tetragonal YScRuPt (space group P4mm) by DFT (r2SCAN) => nearest-neighbour Sc–Ru distance 2.79 Å, nearest-neighbour Sc–Pt distance 2.86 Å, nearest-neighbour Y–Ru distance 2.94 Å